germanium (100)-(2×1) surface with one OH group and one hydrogen atom per dimer and the groups lined up on one side of the row, band of the skeletal bend at Mo bonded to Cl and three O (mixed with the skeletal bend at Ge bonded to three Ge and O; the lower in wavenumber of 2 such; one mode per cell) at the reacting site after the step O-H* + MoO2Cl2 → O-MoO2Cl* + HCl, computational cell 1.3 nm² in area by r²SCAN+rVV10 (remark: not checked against measurements; this method's intensities are noisy on Si and Ge, and weak ones by twofold or more; the product may have lower forms) => absolute IR intensity A per cell (E-field perpendicular to the surface) 0.0 km/mol
hydroxylated monoclinic HfO2(-111), with 2.3 terminal OH and 2.3 bridging OH per nm², C atom (bonded to O and Mo, and to O of the surface) of intact adsorbed Mo(CO)6, coverage 0.76 per nm² by r²SCAN on r²SCAN+rVV10 geometries (remark: a bond of the surface opens) => ground-state q$_{Bader}$(C) 1.22 e
HfO$_{2}$ in the monoclinic P21/c phase with cation-site fractions of 6.25% Al and 3.12% Ce and a compensating O-site vacancy fraction of 1.56%, unstressed, disorder represented by a single Hf$_{29}$Al$_{2}$CeO$_{63}$ quasirandom cell by HSE06 hybrid DFT (remark: not checked against measurements) => computed energy gap (counting any defect levels) 4.10 eV
gaseous GaBr3(py), name: tribromo(pyridine)gallium by binary-encounter-Bethe (BEB) theory on Hartree-Fock orbitals with an ωB97M-V threshold (remark: not checked against measurements) => electron-impact TICS at 70 eV 25.4 Å², electron-impact TICS at 100 eV 24.4 Å², electron-impact TICS at 200 eV 19.1 Å², electron-impact TICS at 500 eV 11.2 Å², electron-impact TICS at 1000 eV 6.84 Å²
N_O in amorphous In-Ga-Zn-O (In:Ga:Zn = 1:4:1), O site, d(Ga–O) = 1.81, 1.93, 1.94 Å in the defect-free cell by r2SCAN meta-GGA (remark: a learned potential made the glass; not checked against measurements, and a related check on crystals missed; the RPA puts such levels lower in energy; one site in one model; includes a lasting rearrangement of the glass) => (+/-) transition level below the conduction band 1.16 eV
a-Al$_{2}$O$_{3}$ (7.2 OH/nm²), reaction MoCl5 → MoCl4* + Cl* at a full inhibitor layer of benzenethiol (bound by PhSH + OH* → C6H5S* + H2O; 2.7 per nm²), less one molecule per cell,, 1.11 nm² surface unit cell, gas-phase pressure of 10 Pa by transition-state theory on HSE06-D3(BJ)//r²SCAN+rVV10 (remark: not checked against measurements; its electronic state is in doubt; one patch of a glass that a learned potential made; the product can fall back, so it assumes a further step that takes 1 s; the slab has a lower form; with estimated vibrations) => log10 of the site-normalized net reaction rate in s⁻¹ at 250 °C, with competing channels neglected -3.5, log10 of the site-normalized net reaction rate in s⁻¹ at 400 °C, with competing channels neglected -4.5, log10 of the site-normalized net reaction rate in s⁻¹ at 550 °C, with competing channels neglected -6.2
cubic rocksalt (B1) AlN with 25% gadolinium substitution on the cation sublattice, unstressed, disorder represented by a single Al$_{36}$Gd$_{12}$N$_{48}$ quasirandom cell by r²SCAN+rVV10 => unit-cell volume per cation site 21.01 Å3
W(110) (clean surface), tetrakis(dimethylamido)hafnium adsorbed on a full inhibitor layer of diethyl sulfide (bound by Et2S → C2H5S* + C2H5*; 2.7 per nm²), 1.48 nm² of surface per supercell by transition-state theory on optB88-vdW//r²SCAN+rVV10 (remark: not checked against measurements; with estimated vibrations) => Arrhenius activation energy of molecular desorption at 250 °C 0.82 eV, log10 of the molecular desorption rate constant in s⁻¹ at 150 °C 9.3, log10 of the molecular desorption rate constant in s⁻¹ at 250 °C 11.2, log10 of the molecular desorption rate constant in s⁻¹ at 350 °C 12.4
H2O/2OH defect from one additional water molecule in amorphous In-Ga-Zn-O (cation composition 2:1:2), Fermi level at the conduction band minimum, against water vapour by r2SCAN meta-GGA (remark: a learned potential made the glass; not checked against measurements, and a related check on crystals missed; without dispersion) => standard deviation over sites beside voids of the formation energy (charge 0, as two hydroxyls) 0.36 eV, standard deviation over sites beside voids of the formation energy (charge 0, as a whole molecule) 0.26 eV
SiCO glass without hydrogen (carbon content 9 at.%, represented by Si$_{42}$C$_{10}$O$_{64}$), reaction Si-C + NH3 → Si-NH2 + H-C of one molecule with one Si-C bond, for cleavage of one typical Si–C bond of length 1.89 Å, Si center bound to 2 O and 2 C, departing C bound to 4 Si, angles at C of 84°, 103° and 112° to the bond by r²SCAN+rVV10 (remark: the glass is a bond-switching model; other bonds change too) => ZPE correction to the energy of the reactant complex (relative to the isolated molecule and pristine glass) 0.18 eV, ZPE correction to the reaction energy (from the gas-phase molecule and pristine glass) 0.17 eV
gaseous SiHCl, name: chlorosilylene by PBE0-D3(BJ)//ωB97X-D3(BJ) (remark: this method's mean absolute error is over its lab check's limit) => EA_ad 1.28 eV
pre-reaction complex of the gas-phase protolysis WF$_{6}$ + (CH$_{3}$)$_{3}$CNH$_{2}$ → W((CH$_{3}$)$_{3}$CNH)F$_{5}$ + HF, singlet state by ωB97X-D3(BJ) => ΔS(298 K, 1 bar) relative to separated reactants -171.7 J/(mol K), Hirshfeld charge of the first reactant fragment -0.28 e
B11 ZrAg in P4/nmm by RPBE + Boltzmann transport with electron-phonon scattering (remark: the same calculation in r2SCAN missed its lab check on Hall coefficients for a constant mean free path) => initial slope dρ_H/dB of the ordinary Hall resistivity for B ∥ a at 295 K (negative if electron-like) 2.31 ×10⁻¹⁰ m³/C, 295 K low-field ordinary Hall coefficient (B along c, electrons negative, holes positive) 0.550 ×10⁻¹⁰ m³/C, direction-averaged initial slope dρ_H/dB of the ordinary Hall resistivity at 295 K (negative if electron-like) 1.73 ×10⁻¹⁰ m³/C, phonon-limited Hall mobility at 295 K from direction-averaged transport coefficients 10 cm²/(V s)
gas-phase dissociation WO(OMe)2⁻ → WO(OMe) + OCH3⁻ by ωB97M-V//ωB97X-D3(BJ) (remark: not checked against measurements) => ΔE of dissociation at 0 K 3.94 eV
SiMe4 adsorbed on Si(111), with one H on each top Si atom, non-dissociative adsorption, θ = 0.87 nm⁻² by HSE06-D3//r²SCAN+rVV10 (remark: not checked against measurements) => E$_{slab}$+ads − E$_{slab}$ − E$_{ads}$,free -0.38 eV
amorphous In-Ga-Zn-O (In:Ga:Zn = 10:1:1), In atom (bonded to 6 O; 3.42 Å from the defect) at an O vacancy holding one H (charge +1; as H on metal; the missing O was bonded to 4 In; nearest metals In at 2.2 Å, In at 2.2 Å, In at 2.3 Å, In at 2.3 Å and In at 3.4 Å) by HSE06 on r²SCAN geometries (remark: such values missed their lab check, which had only other elements; a learned potential made the glass) => nuclear quadrupole interaction constant C_Q(¹¹⁵In) 140 MHz
low quartz (SiO$_{2}$), gallium-carbon pair (Ga$_\text{Si}$–C$_\text{Si}$), charge 0, spin 1/2, about C1 symmetry, nucleus: Ga with 4 O at 1.77 to 1.95 Å, part of the defect, 3.55 Å from the atom with the most spin by DD-PBE0 on HSE06 geometries => e²qQ/h for ⁶⁹Ga 54.3 MHz, net unpaired spin inside the atomic Voronoi polyhedron 0.000 electrons
single gas-phase pair of neutral P and I atoms, pair energy minus the sum of the isolated-atom energies, lowest state found by scalar-relativistic Hartree-Fock (remark: not checked against measurements) => V(r = 1.2 Å) 71.32 eV, V(r = 1.3 Å) 49.09 eV, V(r = 1.4 Å) 33.10 eV, V(r = 1.5 Å) 21.76 eV, V(r = 1.6 Å) 13.87 eV, V(r = 1.8 Å) 4.819 eV
Y_i in a-SiN:H ([H] = 20 at.%), charge state +3, ground-state site in each structural model, averaged over models by r2SCAN meta-GGA (remark: this method missed its lab check; the glass is a bond-switching model) => first-neighbour distance of the Y atom 2.35 Å
gas-phase reaction Si(SH)4 → Si(SH)3 + SH by r²SCAN-D4//PBE0-D3(BJ) (remark: not checked against measurements) => enthalpy of bond dissociation at 298 K 344.0 kJ mol⁻¹
B-site Bi substitutional in a freestanding hexagonal BN sheet by rev-vdW-DF2 (remark: depends on the cell's size; a lower bound, as the guest's own compounds aren't counted; not checked against measurements) => formation energy of the neutral defect (B-rich, Bi from solid Bi) 5.27 eV, formation energy of the neutral defect (N-rich, Bi from solid Bi) 2.72 eV
rock salt AlN with Mg on 4.17% of the cation sites and O on 4.17% of the anion sites, stress-free, one quasi-random Al46Mg2N46O2 cell by DFT-LDA (remark: the same calculation in HSE06 missed its lab check) => computed energy gap (counting any defect levels) 4.54 eV
beta-Si$_{3}$N$_{4}$ in P6$_{3}$/m, rhodium interstitial (Rh$_\text{i}$), spin magnetic moments of 2 and 1 μB in charge states +1 and 0, respectively by r2SCAN meta-GGA (remark: from an extrapolated curve; such barriers missed their lab check, and real ones can be far lower) => E$_{b}$,n (classical, CC diagram, q = +1 before capture) 1.55 eV, classical h⁺ capture barrier (CCD curve crossing, q$_{initial}$ = 0) 0.46 eV
bare Au(111), ordered monolayer of the thiol C6HF5S (R-SH → RS* + ½ H2, R = pentafluorophenyl), 2.75 molecules per nm², 1 per cell by rev-vdW-DF2 (remark: not checked against measurements; without the herringbone reconstruction) => surface work function prior to functionalisation 5.48 eV
reaction TaCp(CO)4* + H* → Ta(CO)4* + CpH* on Si-terminated TaSi2(10-12) by r²SCAN+rVV10//rev-vdW-DF2 (remark: this method puts whole depositions too far uphill; the surface itself rearranges) => reaction energy for separately adsorbed reactants and products -0.72 eV
regular Al–O bond near the interface between amorphous In$_{3}$GaZn$_{2}$O$_{8}$ and amorphous Al$_{2}$O$_{3}$ on top of it, 2.8 Å into the amorphous Al2O3 from interface 2, total charge 0, reaction: among the atoms of Al-O + HF, a step that breaks O-Al, Al-O, Al-O and O-H and forms Al-O, Al-O and O-H by RPBE (remark: one path at one site in one model; a more direct path may be much lower; an end point may not be fully relaxed; more than one step, with one saddle converged; not checked against measurements) => E$_{a}$ (forward) 0.62 eV, reverse reaction barrier 0.73 eV
gaseous CrF2⁺, cation of: chromium difluoride by ωB97M-V//ωB97X-D3(BJ) => lowest-energy spin multiplicity 4
amorphous In-Ga-Zn-O (In:Ga:Zn = 2:1:1), O atom (neighbours Zn at 1.92 Å (which has 4 O), In at 2.12 Å (5 O), In at 2.14 Å (6 O), In at 2.56 Å (6 O)), quenched structure 2, no defects, broadening of 1 eV, energy axis shifted so the ZnO peak matches experiment by r²SCAN with half a core hole (remark: not checked against measurements; a learned potential made the glass) => O K-edge XANES peak height (absolute cross section, peak 1 of 3) 0.86 Mb, cross section at the 2nd of 3 maxima in the O K-edge NEXAFS 0.89 Mb, O K-edge XANES intensity at the top of peak 3 of 3 (as a cross section) 0.90 Mb
2H-AlN, substitutional manganese on the aluminum site (Mn$_\text{Al}$), most favourable atomic arrangement for each defect charge by DD-r²SCAN (remark: not checked against measurements) => relaxation volume ΔV$_{rel}$ of the +1 charge state, Fermi energy at the valence band edge 0.9 Å3, relaxation volume in charge state +1 with the Fermi level at the conduction band minimum 7.9 Å3, formation energy shift per percent of tensile biaxial (001) strain, q = +1, at E$_{F}$ = E$_{V}$ 32 meV/%, rate of change of the formation energy with uniaxial-stress tensile strain along [100], q = +1, Fermi energy at the valence band edge, lowest value over orientations -7 meV/%, maximum strain derivative of the defect formation energy over orientations, uniaxial tension along [100], charge state +1, Fermi level at the VBM 48 meV/%
perovskite SrTiO$_{3}$ with 6 Ti replaced by Hf in a supercell of 8 formula units, space group P21, single quasi-random configuration, relaxed stress-free cell by r²SCAN+rVV10 (remark: not checked against measurements) => maximum O displacement from the ideal position 0.52 Å
CHNCC* on Al/Co-terminated CoAl(110) by rev-vdW-DF2 => minimum adsorbate–surface C–Co distance 1.82 Å, minimum adsorbate–surface C–Al distance 2.17 Å, C-C bond length of the adsorbed species 1.33 Å, longest C–N bond in the adsorbed species 1.35 Å, carbon–hydrogen bond length in the adsorbate 1.10 Å
Si–O bond-breaking reaction in the etching of SiO$_{2}$ by aqueous OH⁻ with N(CH$_{3}$)$_{4}$⁺, modeled by the Si(OSiH$_{3}$)$_{2}$(OH)-OSiH$_{3}$ cluster, 3 extra explicit H2O, [preassociated etchant] = 1 M, associative mechanism by ωB97M-V/SMD//B3LYP-D4 (remark: this method missed its lab check) => electronic part (gas phase) of the Gibbs activation barrier at 25 °C 103.1 kJ mol⁻¹, solvation part of ΔG$_{act}$ (continuum model, T = 25 °C) -51.1 kJ mol⁻¹, zero-point component ΔE$_{ZPE}$ of the Gibbs activation energy at 25 °C 1.8 kJ mol⁻¹, thermal enthalpy contribution to the Gibbs free energy of activation at 25 °C -6.5 kJ mol⁻¹, entropic contribution (−TΔS‡) to the Gibbs free energy of activation at 25 °C 16.7 kJ mol⁻¹